{"formula": "a bilayer of GaSe-type Ga2SSe (S-Ga-Ga-Se from the bottom) on SnS2 sliding from AbC AccA to AbC BaaB stacking", "case": "sites lettered from the bottom, anions in capitals, strained to a common lattice", "xc": "r²SCAN+rVV10", "remark": "not checked against measurements", "lattice constant [Å]": 3.660, "biaxial strain of the SnS2 layer [%]": 0.13, "biaxial strain of the GaSe-type Ga2SSe (S-Ga-Ga-Se from the bottom) layer [%]": -0.12, "magnitude of the electrostatic potential step across a lone GaSe-type Ga2SSe layer on this lattice [V]": 0.216, "change in the electrostatic potential step (vacuum above minus below) [mV]": -32.7, "switchable 2D polarization (half the magnitude of the change in the vertical dipole per area) [pC/m]": 0.145}
{"formula": "an α-In2Se3-type monolayer of AlInTe3 (Te-Al-Te-In-Te from the bottom)", "case": "relaxed from a polar start, fourfold metal below and sixfold above", "xc": "r2SCAN meta-GGA", "remark": "not checked against measurements; another form is lower than the polar one", "lattice constant [Å]": 4.251, "thickness between its outer atomic planes [Å]": 7.05, "height of the middle anion above the metals' mean [Å]": 0.338, "out-of-plane 2D polarization (positive upward) [pC/m]": -9.68, "electrostatic potential step (vacuum above minus below) [V]": -1.094}
{"formula": "bilayer of PtSSe (S-Pt-Se from the bottom) on GaS sliding from AbbA BaC to AbbA CbA stacking", "case": "sites lettered from the bottom, anions in capitals, strained to a common lattice", "xc": "DFT-LDA", "remark": "not checked against measurements", "lattice constant [Å]": 3.562, "change in the electrostatic potential step (vacuum above minus below) [mV]": -180.0, "switchable 2D polarization (half the magnitude of the change in the vertical dipole per area) [pC/m]": 0.797, "sliding barrier (out of AbbA CbA stacking) [meV per unit cell]": 32.15, "sliding barrier per area (out of AbbA CbA stacking) [meV/Å²]": 2.925, "sliding barrier (out of AbbA BaC stacking) [meV per unit cell]": 12.61}
{"formula": "bilayer of H-MoSTe (Te-Mo-S from the bottom) on H-MoSTe (S-Mo-Te from the bottom) sliding from AbA BcB to AbA CaC stacking", "case": "sites lettered from the bottom, anions in capitals", "xc": "r²SCAN+rVV10", "remark": "not checked against measurements", "lattice constant (fixed at the lone layer's) [Å]": 3.350, "magnitude of the electrostatic potential step across a lone H-MoSTe layer on this lattice [V]": 1.521, "change in the electrostatic potential step (vacuum above minus below) [mV]": 38.3, "switchable 2D polarization (half the magnitude of the change in the vertical dipole per area) [pC/m]": 0.169, "interlayer binding energy [meV/Å²]": 20.97, "sliding barrier [meV per unit cell]": 12.48}
{"formula": "a bilayer of GaSe-type Ga2SSe (Se-Ga-Ga-S from the bottom) on GaS sliding from AbbA BaaB to AbbA CbbC stacking", "case": "sites lettered from the bottom, anions in capitals, strained to a common lattice", "xc": "DFT-LDA", "remark": "not checked against measurements", "lattice constant [Å]": 3.574, "change in the electrostatic potential step (vacuum above minus below) [mV]": 4.3, "switchable 2D polarization (half the magnitude of the change in the vertical dipole per area) [pC/m]": 0.019, "sliding barrier (out of AbbA BaaB stacking) [meV per unit cell]": 14.38, "sliding barrier per area (out of AbbA BaaB stacking) [meV/Å²]": 1.300, "sliding barrier (out of AbbA CbbC stacking) [meV per unit cell]": 9.65}
{"formula": "a parallel bilayer of CdCl2 on GaSe sliding from AbbA BcA to AbbA CaB stacking", "case": "sites lettered from the bottom, anions in capitals, strained to a common lattice", "xc": "optB86b-vdW", "remark": "not checked against measurements", "lattice constant [Å]": 3.787, "change in the electrostatic potential step (vacuum above minus below) [mV]": 4.5, "switchable 2D polarization (half the magnitude of the change in the vertical dipole per area) [pC/m]": 0.020}
{"formula": "4-layer GaS with AbbA BccB CaaC AccA stacking", "case": "sites lettered from the bottom, anions in capitals", "xc": "rev-vdW-DF2", "remark": "not checked against measurements", "lattice constant (fixed at the lone layer's) [Å]": 3.600, "electrostatic potential step (vacuum above minus below) [mV]": -32.1, "out-of-plane 2D polarization (positive upward) [pC/m]": -0.284}
{"formula": "a bilayer of GaSe-type GaInS2 (S-Ga-In-S from the bottom) on HfSe2 sliding from AbC AbbA to AbC BccB stacking", "case": "sites lettered from the bottom, anions in capitals, strained to a common lattice", "xc": "DFT-LDA", "remark": "not checked against measurements", "lattice constant [Å]": 3.667, "change in the electrostatic potential step (vacuum above minus below) [mV]": -37.3, "switchable 2D polarization (half the magnitude of the change in the vertical dipole per area) [pC/m]": 0.165, "sliding barrier (out of AbC AbbA stacking) [meV per unit cell]": 32.98, "sliding barrier per area (out of AbC AbbA stacking) [meV/Å²]": 2.832, "sliding barrier (out of AbC BccB stacking) [meV per unit cell]": 5.00}
{"formula": "bilayer of GaSe-type Ga2SSe (S-Ga-Ga-Se from the bottom) on ZrS2 sliding from AbC AccA to AbC BaaB stacking", "case": "sites lettered from the bottom, anions in capitals, strained to a common lattice", "xc": "DFT-LDA", "remark": "not checked against measurements", "lattice constant [Å]": 3.614, "change in the electrostatic potential step (vacuum above minus below) [mV]": -86.7, "switchable 2D polarization (half the magnitude of the change in the vertical dipole per area) [pC/m]": 0.384, "sliding barrier (out of AbC AccA stacking) [meV per unit cell]": 23.70, "sliding barrier per area (out of AbC AccA stacking) [meV/Å²]": 2.095, "sliding barrier (out of AbC BaaB stacking) [meV per unit cell]": 4.83}
{"formula": "bilayer CaI₂ in antiparallel alignment as it slides from the AbC AcB to the AbC BaC configuration", "case": "sites lettered from the bottom, anions in capitals", "xc": "DFT-LDA", "remark": "not checked against measurements", "lattice constant (fixed at the lone layer's) [Å]": 4.349, "change in the electrostatic potential step (vacuum above minus below) [mV]": 6.2, "switchable 2D polarization (half the magnitude of the change in the vertical dipole per area) [pC/m]": 0.027, "sliding barrier [meV per unit cell]": 16.52, "sliding barrier per area [meV/Å²]": 1.009, "peak interlayer shear stress [MPa]": 209}